DFT results

Compound & Space group & System & Method & Remark & DOS near E$_F$ (about ±0.4 eV) [states/eV per atom] \\
\hline
ordered Hf$_{0.5}$Ti$_{0.5}$NbO$_4$ & Pm, no. 6 & Se substitutional on O (SeO) (site 1 of 8), on 1 of 16 sublattice sites & mBEEF & doubtful: the average over energy may be far from the value at the Fermi level itself, and can even change the other way & 0.257 \\